Simulation summary

In-Zn-O in the amorphous phase (In:Zn at. ratio 1:5), O atom (bonded to 2 In and 2 Zn at 1.97 to 2.33 Å), defect-free, melt-quenched sample 6 by r2SCAN with semicore states (remark: such values missed their lab check; a learned potential made the glass) → ¹⁷O quadrupole coupling C_Q (eQV_zz/h) 1.69 MHz
wurtzite GaN, defect pair of Fe replacing Ga and Ge replacing Ga, charge +1, spin 5/2, about Cs symmetry, nucleus: Ga with 4 N at 1.95 Å, 3.19 Å from the atom with the most spin by hybrid DFT (HSE06) → ⁶⁹Ga quadrupole coupling constant 2.42 MHz, asymmetry parameter of the electric-field-gradient (EFG) tensor 0.43, integrated spin magnetization in the atom's Voronoi volume 0.010 electrons, s-projected spin magnetization within the atom's PAW sphere 0.002 electrons, integrated p spin density inside the atomic PAW sphere 0.006 electrons, d-projected spin magnetization within the atom's PAW sphere 0.004 electrons
w-AlN, vanadium replacing Al, charge -1, spin 3/2, about C1 symmetry, nucleus: Al with 4 N at 1.83 to 1.91 Å, 3.11 Å from the atom with the most spin by PBEsol on HSE06 geometries → ²⁷Al nuclear quadrupole coupling constant (NQCC) -4.96 MHz, integrated spin magnetization in the atom's Voronoi volume 0.037 electrons
single Pt adatom at a close-packed step of Al(100) by DFT (PBEsol) (remark: the same calculation in r2SCAN+rVV10 missed its lab check on barriers) → hop barrier on the terrace at the top of the step 0.035 eV, step-edge diffusion barrier (hopping along the step's foot) 0.779 eV, energy barrier for an adatom at the upper step edge to hop down to the lower terrace 2.047 eV, excess energy of the hop-down transition state over the terrace-hop transition state 0.101 eV, push-out barrier for step descent, from the upper edge 0.338 eV, Ehrlich–Schwoebel barrier for exchange (step-descent saddle energy minus terrace saddle energy) -1.608 eV
the reaction SiH2Cl2* → SiHCl2* + H* on Si-terminated NiSi2(111) precovered with 1.7 PF3 per nm², 1.15 nm² cell by harmonic transition-state theory on optB88-vdW//rev-vdW-DF2 (remark: the same calculation in rev-vdW-DF2 missed its lab check on clean surfaces' barriers) → log₁₀ of the reaction probability per gas-surface collision at 300 °C, without blocking by the layer -3.1
hexagonal Co(30-31) surface (space group P63/mmc), miscut from (10-10), no reconstruction, short first interlayer spacing on the terrace, lowest-energy step-edge termination (PBEsol), minimum coordination number 8 at Co by r2SCAN+rVV10 on rescaled PBEsol geometries (remark: not checked against measurements) → workfunction 4.8 eV; vs measured: Co (phase not stated): work function 5 eV (typical literature value)
insertion channel of the gas-phase SiHCl + SiH3N(CH3)2 reaction leading to CH3N(CH3)SiH2SiH2Cl by ωB97X-D3(BJ) → separation in the product of the silicon and hydrogen atoms whose bond was cleaved 3.23 Å, residual Si···H Mayer bond order in the product after cleavage of that bond 0.00, Si-Si distance (new bond in the product) 2.34 Å, Si-Si Mayer bond order (new bond in the product) 0.91, length of the new silicon–hydrogen bond in the reaction product 1.49 Å, Mayer bond order between the newly bonded Si and H atoms in the product 0.95
bare rutile TiO2(110), C atom (in C2H3O2; bonded to 3 H and C) of reacted acetic acid (split into C2H3O2 (on Ti) and H (on O)), coverage 0.87 per nm² by HSE06 ΔSCF on r2SCAN+rVV10 geometries (remark: not checked against measurements; other products may be lower) → ΔBE(C 1s) vs. C bonded to 3 H and C in AcOH(g) -0.29 eV
aqueous conversion of [Cr(C6H6O7)(H2O)4]⁺ (octahedral, quartet, ligand bound by 1 alcohol O and 1 carboxyl O, protonated at carboxyl O ×2) to [Cr(C6H6O7)(H2O)3]⁺ (octahedral, quartet, ligand bound by 1 alcohol OH and 2 carboxyl O, protonated at carboxyl O and coordinated alcohol O), balanced by liquid water; ligand, in any protonation state: citrate by ωB97M-V/SMD//B3LYP-D4 with no outer waters (remark: not checked against measurements) → standard free energy change ΔG° at 25 °C -10.9 kJ mol⁻¹
gaseous Co(EtCp)F⁺, triplet, cation of: (ethylcyclopentadienyl)fluorocobalt by r2SCAN-D4//ωB97X-D3(BJ) (remark: a ground state's spin is unsure) → S–T gap E_singlet − E_triplet (without ZPVE) -0.29 eV, relative electronic energy of the quintet state (triplet = 0) 0.09 eV
InAlP2 (P-4m2) with 3.12% Si substitution for P (6.8×10²⁰ cm⁻³), ordered alloy, neutral dopants in a periodic supercell, undoped r2SCAN lattice parameters, without SOC by TASK on r2SCAN geometries (remark: not checked against measurements; its carriers are neither clearly free nor bound) → Γ→Z conduction valley energy at fraction 0.21 relative to the conduction band edge (undoped host) 0.108 eV, doping-induced change in the energy of the conduction valley at 0.21 of the way along Γ→Z relative to the CBM 0.002 eV, energy of the conduction valley at R relative to the band edge in the undoped host 0.103 eV, doping-induced change in the separation of the R conduction valley from the CB minimum 0.011 eV
baddeleyite-type HfO2, defect pair of N replacing O and the O vacancy, 4-fold Hf-coordinated O site (mean distance 2.20 Å) and 3-fold Hf-coordinated O site (mean distance 2.08 Å), total magnetic moment 1 μB for q = +2 and 0 μB for q = +1, metastable configuration for q = +2 by DD-r2SCAN (remark: one charge is never the lowest (negative U); such values missed their lab check) → reorganization energy in charge state +2, from the optimized geometry of charge state +1 1.19 eV, dimensionless Huang–Rhys coupling constant S for the defect relaxing in charge state +2 from its charge +1 geometry 42, ħΩ (charge +2, +2/+1 configuration coordinate) 24 meV, reorganization energy in charge state +1, from the optimized geometry of charge state +2 1.35 eV, dimensionless Huang–Rhys coupling constant S for the defect relaxing in charge state +1 from its charge +2 geometry 43, ħΩ (charge +1, +2/+1 configuration coordinate) 27 meV